Relaxed structures from a DFT study of N on P's site next to O on P's site in GaP (F-43m)

They can include metastable forms, forms that only their symmetry keeps from distorting, and reference structures, such as a clean host or a free molecule. Many lattices were held, and may come from another functional. Learned potentials proposed many of the starting structures, and made any amorphous part.

A supercell with the defect (32 Ga, 1 N, 1 O and 30 P atoms, net moment 1 μB), relaxed in r2SCAN:
64
Lattice="0 0 10.9039 0 10.9039 0 -10.9039 0 0" pbc="T T T"
Ga -8.15 2.733 0.018
Ga -5.466 5.456 -0.001
Ga -2.731 8.144 0.029
P -4.046 1.334 1.337
P -9.524 1.357 1.358
P -6.744 4.083 1.426
P -1.381 4.068 1.373
P -4.101 6.746 1.428
P -9.535 6.799 1.384
P -6.802 9.536 1.375
P -1.354 9.512 1.367
Ga -8.15 0.023 2.733
Ga -10.892 2.714 2.712
Ga -2.712 10.853 2.743
Ga -5.245 2.77 2.775
Ga -2.844 5.238 2.824
Ga -8.132 5.451 2.776
Ga -0.059 8.126 2.767
Ga -5.463 8.163 2.756
O -3.825 3.757 3.771
P -6.743 1.426 4.089
P -1.376 1.369 4.07
P -9.548 4.096 4.094
P -9.556 9.54 4.09
P -4.091 9.489 4.147
P -1.512 6.737 4.156
P -6.759 6.809 4.176
Ga -2.841 2.82 5.242
Ga -8.135 2.781 5.449
Ga -0.025 5.459 5.45
Ga -8.181 8.187 5.465
Ga -5.465 10.898 5.452
Ga -0.032 10.897 5.453
Ga -2.909 8.025 5.646
Ga -5.206 5.687 5.694
P -4.105 1.429 6.743
P -1.509 4.157 6.73
P -9.534 1.382 6.796
P -6.759 4.174 6.812
P -9.56 6.82 6.821
P -6.771 9.503 6.832
P -1.415 9.5 6.812
N -4.08 6.909 6.91
Ga -2.908 5.644 8.022
Ga -2.731 0.031 8.14
Ga -0.058 2.766 8.122
Ga -5.288 8.065 8.068
Ga -5.462 2.756 8.163
Ga -8.181 5.468 8.185
Ga -0.018 8.189 8.188
Ga -8.162 10.901 8.179
P -6.799 1.372 9.537
P -1.356 1.367 9.513
P -9.557 4.093 9.539
P -4.096 4.15 9.489
P -6.773 6.828 9.507
P -1.414 6.811 9.502
P -9.537 9.54 9.541
P -4.073 9.518 9.516
Ga -2.717 2.744 10.852
Ga -0.034 5.456 10.901
Ga -8.164 8.182 10.9
Ga -5.453 10.884 10.886
Ga 0 10.902 10.898

A supercell with the defect (32 Ga, 1 N, 1 O and 30 P atoms, net moment 1 μB), relaxed in HSE06:
64
Lattice="0 0 10.9039 0 10.9039 0 -10.9039 0 0" pbc="T T T"
Ga -8.151 2.734 0.018
Ga -5.465 5.456 -0.001
Ga -2.73 8.143 0.03
P -4.045 1.333 1.335
P -9.525 1.358 1.358
P -6.744 4.082 1.426
P -1.382 4.068 1.374
P -4.1 6.744 1.43
P -9.535 6.798 1.385
P -6.802 9.535 1.375
P -1.354 9.511 1.368
Ga -8.151 0.022 2.734
Ga -10.892 2.714 2.714
Ga -2.712 10.852 2.744
Ga -5.243 2.769 2.773
Ga -2.849 5.233 2.828
Ga -8.13 5.451 2.778
Ga -0.059 8.123 2.77
Ga -5.46 8.163 2.757
O -3.825 3.748 3.76
P -6.744 1.426 4.087
P -1.378 1.37 4.071
P -9.548 4.096 4.094
P -9.557 9.54 4.09
P -1.516 6.735 4.157
P -6.756 6.808 4.178
P -4.089 9.487 4.15
Ga -2.847 2.825 5.236
Ga -8.132 2.782 5.449
Ga -0.026 5.457 5.452
Ga -8.18 8.186 5.465
Ga -5.464 10.899 5.453
Ga -0.031 10.898 5.453
Ga -5.199 5.696 5.701
Ga -2.912 8.02 5.653
P -4.103 1.43 6.741
P -1.514 4.157 6.729
P -9.533 1.384 6.796
P -6.755 4.177 6.81
P -9.561 6.819 6.82
P -6.771 9.503 6.833
P -1.415 9.499 6.811
N -4.08 6.913 6.913
Ga -2.911 5.65 8.018
Ga -2.731 0.03 8.14
Ga -0.058 2.768 8.12
Ga -5.283 8.064 8.067
Ga -5.459 2.757 8.162
Ga -8.18 5.466 8.185
Ga -0.018 8.189 8.189
Ga -8.163 10.901 8.179
P -6.8 1.374 9.535
P -1.356 1.368 9.512
P -9.558 4.093 9.538
P -4.095 4.153 9.487
P -6.772 6.83 9.505
P -1.416 6.81 9.5
P -9.538 9.541 9.541
P -4.072 9.519 9.517
Ga -2.717 2.744 10.851
Ga -0.033 5.455 10.901
Ga -8.165 8.181 10.9
Ga -5.455 10.885 10.885
Ga 0 10.902 10.9

A supercell with the defect (32 Ga, 1 N, 1 O and 30 P atoms, net moment 1 μB), relaxed in PBEsol:
64
Lattice="0 0 10.9039 0 10.9039 0 -10.9039 0 0" pbc="T T T"
Ga -8.152 2.733 0.016
Ga -5.465 5.455 0
Ga -2.729 8.146 0.026
P -4.048 1.341 1.343
P -9.526 1.359 1.359
P -6.745 4.078 1.423
P -1.389 4.073 1.38
P -4.097 6.749 1.424
P -9.535 6.799 1.381
P -6.803 9.537 1.373
P -1.352 9.512 1.368
Ga -8.151 0.023 2.733
Ga -10.895 2.716 2.713
Ga -5.458 8.167 2.749
Ga -2.712 10.855 2.742
Ga -5.247 2.777 2.789
Ga -2.852 5.247 2.838
Ga -8.133 5.447 2.769
Ga -0.055 8.125 2.768
O -3.869 3.802 3.827
P -6.744 1.422 4.088
P -1.381 1.374 4.072
P -9.547 4.096 4.092
P -9.556 9.542 4.088
P -4.088 9.488 4.146
P -1.508 6.741 4.155
P -6.756 6.807 4.168
Ga -2.846 2.825 5.252
Ga -8.135 2.777 5.444
Ga -0.023 5.459 5.449
Ga -8.179 8.187 5.464
Ga -5.463 10.896 5.452
Ga -0.034 10.898 5.452
Ga -2.908 8.02 5.643
Ga -5.214 5.686 5.688
P -4.101 1.423 6.746
P -1.504 4.155 6.733
P -9.532 1.38 6.795
P -6.75 4.168 6.805
P -9.557 6.818 6.819
P -6.767 9.498 6.833
P -1.416 9.497 6.81
N -4.08 6.891 6.891
Ga -2.907 5.64 8.016
Ga -2.728 0.028 8.143
Ga -0.054 2.763 8.123
Ga -5.28 8.054 8.062
Ga -5.456 2.75 8.164
Ga -8.175 5.466 8.181
Ga -0.017 8.188 8.186
Ga -8.161 10.898 8.178
P -6.8 1.371 9.536
P -1.355 1.367 9.515
P -9.557 4.094 9.536
P -4.095 4.15 9.488
P -6.768 6.827 9.502
P -1.415 6.809 9.498
P -9.537 9.54 9.54
P -4.074 9.517 9.513
Ga -2.718 2.745 10.854
Ga -0.036 5.455 10.902
Ga -8.163 8.181 10.896
Ga -5.453 10.887 10.888
Ga 0 10.903 10.9

A supercell with the defect (32 Ga, 1 N, 1 O and 30 P atoms, net moment 1 μB), relaxed in RPBE:
64
Lattice="0 0 10.9039 0 10.9039 0 -10.9039 0 0" pbc="T T T"
Ga -8.156 2.734 0.015
Ga -2.729 8.149 0.025
P -4.05 1.344 1.345
P -9.528 1.36 1.36
P -6.75 4.079 1.42
P -1.39 4.076 1.382
P -9.535 6.8 1.383
P -4.099 6.754 1.42
P -6.804 9.536 1.374
P -1.351 9.514 1.369
Ga -8.154 0.02 2.734
Ga -10.898 2.717 2.715
Ga -2.715 10.856 2.743
Ga -5.266 2.776 2.784
Ga -2.85 5.266 2.831
Ga -8.134 5.45 2.769
Ga -0.054 8.125 2.77
Ga -5.462 8.165 2.75
O -3.9 3.831 3.852
P -6.751 1.419 4.087
P -1.384 1.376 4.076
P -9.547 4.094 4.092
P -9.553 9.538 4.09
P -4.087 9.488 4.144
P -1.504 6.747 4.153
P -6.747 6.79 4.168
Ga -2.844 2.824 5.27
Ga -8.136 2.776 5.448
Ga -0.021 5.458 5.449
Ga -8.171 8.179 5.46
Ga -5.464 10.896 5.451
Ga -0.031 10.899 5.455
Ga -2.902 8.026 5.639
Ga -5.177 5.645 5.65
P -1.499 4.155 6.741
P -9.533 1.382 6.798
P -4.102 1.42 6.751
P -6.743 4.166 6.792
P -9.555 6.817 6.818
P -6.768 9.498 6.833
P -1.412 9.499 6.809
N -4.074 6.89 6.89
Ga -2.901 5.637 8.023
Ga -2.729 0.027 8.145
Ga -0.055 2.767 8.123
Ga -5.284 8.056 8.061
Ga -5.46 2.75 8.164
Ga -8.17 5.461 8.175
Ga -0.015 8.187 8.186
Ga -8.163 10.898 8.177
P -6.802 1.371 9.537
P -1.356 1.369 9.516
P -9.555 4.094 9.535
P -4.094 4.149 9.488
P -6.771 6.828 9.501
P -1.412 6.808 9.501
P -9.538 9.54 9.54
P -4.075 9.517 9.514
Ga -0.001 0 10.9
Ga -2.721 2.747 10.854
Ga -5.466 5.455 10.901
Ga -0.034 5.456 10.903
Ga -8.164 8.179 10.896
Ga -5.452 10.888 10.889
